Computed values

## monoclinic AgHg2InSeS3 (Cm)
HSE06 results
remark: doubtful: it includes the strain energy of another functional's geometry
E_mix (ref. AgHg2InS4 and AgHg2InSe4, both I-42m): 2.813 meV per atom

## monoclinic AgHg2InSe3S (Cm)
r2SCAN results
E_mix (ref. AgHg2InS4 and AgHg2InSe4, both I-42m): 1.636 meV per atom